Within WC+SOC, θ-tantalum mononitride (ε_biax = +1.2% in the (0001) plane) is found to have a theoretical band gap of 0.00 eV. As measured, unstrained TaN (ε, hexagonal, P-62m) has a band gap of 0 eV (a metal, no gap). perovskite yttrium chromite (in the ferromagnetic phase) was studied in HSE06 hybrid DFT, where its theoretical band gap equals 3.96 eV.